DFT results

Pd8Ag [I4/mmm, no. 139] by r2SCAN -> states at the Fermi level per eV per atom of its element (Pd 4d) 1.42, states at the Fermi level per eV per atom of its element (Ag 4d) 0.24
Ta3FeB7 [Cmcm, no. 63] by r2SCAN -> resistivity times mean free path along worst axis 22.3 ×10⁻¹⁶ Ω m²
Ba2Rh2Ga3 [P21/c] by r2SCAN -> states at the Fermi level per eV per atom of its element (Ba 5d) 0.69, states at the Fermi level per eV per atom of its element (Rh 4d) 0.44, states at the Fermi level per eV per atom of its element (Ga 4s) 0.047, states at the Fermi level per eV per atom of its element (Ga 4p) 0.56
Ni3Cu2 [R-3m, no. 166] by r2SCAN -> colour CIELAB (L*) 85, colour CIELAB (a*) 1, colour CIELAB (b*) 4, colour CIELAB (C*) 4
K2CuTaS4 [Fddd, no. 70] by r²SCAN+rVV10 -> bulk over shear modulus 2.08, longitudinal sound speed 3.34 km/s, transverse sound speed 1.81 km/s, mean sound speed 2.02 km/s, Debye temperature 204 K, minimum lattice thermal conductivity 0.45 W/(m K)
La6As2Te3Se [C2/m, no. 12] by HSE06 -> calculated band gap 0.00 eV
LaFe2Al9 [I41/amd, no. 141] by r2SCAN -> elastic constant (C11) 187 GPa, elastic constant (C12) 45.3 GPa, elastic constant (C13) 41.3 GPa, elastic constant (C33) 157 GPa, elastic constant (C44) 52.2 GPa, elastic constant (C66) 69.8 GPa
La4CuTe3 [Cmmm, no. 65] by r²SCAN+rVV10 -> bulk modulus 57 GPa
Ba2Pt4Zn3Sn [P-4m2, no. 115] by r2SCAN -> interband ε2 (3 eV) 9.7, interband ε2 (5 eV) 5.1
Ga3Sn5 [P4/mmm, no. 123] by r2SCAN -> wavelength (dip in reflectance) 510 nm, reflectance (dip in reflectance) 83 %
IrSbAs [P21/c, no. 14] by r²SCAN shifted to the HSE06 gap -> refractive index at long wavelengths 4.17, electronic permittivity 17.3, refractive index at 589 nm 4.88, birefringence at long wavelengths 0.289, birefringence at 589 nm 0.283, onset of direct absorption at 1 per μm 1.48 eV
Sc3PaS6 [P21/m] by r2SCAN -> site moments (Pa) 1.06 μB
Li2UPuF8 [I-4] by r²SCAN+U -> sizes of spin moments (with spin-orbit coupling, U) 2.39 μB, sizes of spin moments (with spin-orbit coupling, Pu) 4.32 μB
Ca2Rh5InSi2 [P4/mbm, no. 127] by r2SCAN -> quadrupole coupling size (In) 155 MHz, highest NQR line (In) 25.8 MHz, field gradient Vzz (Si) -1.43 ×10²¹ V/m², field gradient's asymmetry (Si) 0.89
SrCa3Ni2 [C2/m, no. 12] by r²SCAN+rVV10 -> elastic constant (C11) 39.7 GPa, elastic constant (C12) 12.4 GPa, elastic constant (C13) 11.1 GPa, elastic constant (C22) 52.1 GPa, elastic constant (C23) 10.6 GPa, elastic constant (C33) 36.8 GPa
Nb2Se2S [P21/m, no. 11] by r2SCAN -> shear modulus 48.7 GPa, Young's modulus 121 GPa, Poisson ratio 0.24, density 6.28 g/cm³, hydrostatic bulk modulus 75.9 GPa, universal anisotropy index 0.44
Pd3Te [I-4, no. 82] by r2SCAN -> states at Fermi level with spin-orbit coupling 0.35 per eV per atom
La2Pt4P3 [I-4m2] by r2SCAN -> plasma frequency 2.82 eV, rms Fermi velocity 4.47 ×10⁵ m/s, resistivity times mean free path 33.1 ×10⁻¹⁶ Ω m², lowest plasma frequency 1.61 eV, highest plasma frequency 3.26 eV, resistivity times mean free path along best axis 24.9 ×10⁻¹⁶ Ω m²
Sr3InAlSi2 [Imm2, no. 44] by r2SCAN -> daylight through a 10 nm film 29 %, width of hyperbolic range 0.33 eV, mean interband ε2 from 800 to 2500 nm 8.4
BaPt2Ga4 [Immm, no. 71] by r2SCAN -> quadrupole coupling size (Ga) 6.52 MHz, highest NQR line (Ga) 3.29 MHz
CsNaV2Br8 [R-3] by r²SCAN+U+rVV10 -> hole mass (in the ab plane) 12 m_e, hole mass (along c) 6.1 m_e
Rb3SnSb3 [Cm, no. 8] by r²SCAN+rVV10 -> electrons per atom (filled shells, Rb 4p) 6.0, band centre from the Fermi level (filled shells, Rb 4p) -12.66 eV, electrons per atom (filled shells, Sn 5s) 1.6, band centre from the Fermi level (filled shells, Sn 5s) -7.09 eV, electrons per atom (filled shells, Sn 5p) 2.7, band centre from the Fermi level (filled shells, Sn 5p) -2.71 eV
Mn6AlGe [P4/mmm, no. 123] by r2SCAN -> formation energy -0.17 eV per atom
YSc4Pt5 [P4/mmm, no. 123] by r2SCAN -> shear modulus 48.4 GPa, Young's modulus 131 GPa, Poisson ratio 0.35, density 11.3 g/cm³, hydrostatic bulk modulus 144 GPa, universal anisotropy index 0.11